Simulation summary

clean Ge(001)-2×1, reaction Si2Cl6(g) → Si2Cl5* + Cl* (dissociative adsorption; the two halves go to facing atoms of two dimer rows) at whichever two nearby dimer atoms give the lowest path (bare Ge and bare Ge), 2.56 nm² cell; r2SCAN+rVV10; Si-Ge bond length of the newly formed bond in the product: 2.37 Å; Cl-Ge bond length of the newly formed bond in the product: 2.21 Å
otherwise H-covered Ge(001) with a (2×1) reconstruction, reaction SiH3Cl(g) → SiH2Cl* + H* (dissociative adsorption; SiH2Cl goes to the Ge atom and H to the Sn atom) at the two atoms of one dimer (bare Ge and bare Sn), 2.56 nm² cell; r2SCAN+rVV10; Si-Ge bond length of the newly formed bond in the product: 2.37 Å; H-Sn bond length of the newly formed bond in the product: 1.72 Å